* cobalt disilicide (space group Fm-3m), (111) cleavage with Cr replacing Co atoms at the fracture plane, fluorite prototype, 2.05 Cr/nm² or 1 per 4 primitive cells in the plane, uncharged cell, cleavage between planes with d = 1.53 Å, Si outermost on both fracture surfaces: RPBE on rescaled r2SCAN geometries (remark: not checked against measurements) change in relaxed ideal work of fracture per Cr atom (energy at the new surface minus that in the bulk, negative if embrittling) -0.47 eV, relaxed (W_sep − W_sep,pure)/W_sep,pure -5.7 %, energy per unit cross-sectional area to cleave into two relaxed surfaces 2.48 J/m^2